Crystal  Symmetry  Functional  G [GPa]  Young's modulus [GPa]
NaHfTi<sub>2</sub>Ta<sub>4</sub>Bi<sub>2</sub>  P4/mmm  DFT-r2SCAN  33  86
Al<sub>2</sub>WO<sub>6</sub>  P-31m  DFT-r2SCAN  185  452
ScIn<sub>2</sub>TaO<sub>6</sub>  P312  DFT-r2SCAN  34  93
ordered Hg<sub>0.25</sub>Cd<sub>0.75</sub>O  Pmn2<sub>1</sub>  DFT-r2SCAN  12  33
Nb<sub>4</sub>MoO<sub>13</sub>  Pm  DFT-r2SCAN  52  137
Na4Pt3Bi2  P-62m  DFT-r2SCAN  15  42
Lu<sub>6</sub>Mg<sub>3</sub>O<sub>2</sub>N<sub>2</sub>Se<sub>6</sub>F<sub>2</sub>  P-1  r²SCAN+rVV10  57  143
LaAcGaN<sub>3</sub>  C2/c  r²SCAN+rVV10  61  159
CoHPO<sub>3</sub>  R-3  r²SCAN+U+rVV10  31  77
Ca3Ti2O7  Cmc21  DFT-r2SCAN  79  202
α-NiMoO4  C2/m  r²SCAN+U+rVV10  53  141
Li<sub>3</sub>AcN<sub>2</sub>  Ia-3  DFT-r2SCAN  27  70